compound & theory & remark & minimum energy thermochemically required for the reaction at 0 K [eV] \\
\hline
gas-phase dissociative ionization e⁻ + P(OH)(OiPr)2 → P(OiPr)2 + OH⁺ + 2 e⁻ & r²SCAN-D4//ωB97X-D3(BJ) & not checked against measurements & 17.25 \\